Simulation summary

With HSE06, we obtain for substitutional Cl at one Se site next to a vacant Se site in the same Se plane of freestanding single-layer 2H-MoSe2 (remark: such sites, shapes and spins missed their lab check) a distance from Cl to the nearest Mo atom, charge state q = -1 of 2.46 Å and a Bader charge of Cl for the defect in charge state -1 of -0.58 e.